1. cuprite Cu₂O, sodium at an interstitial site: HSE06 hybrid DFT (remark: a lower state may be missing; the carriers may be the host's own; a further charge may be stable; this method missed its lab check) highest stable charge q 1 e, lowest stable net charge 0.00 e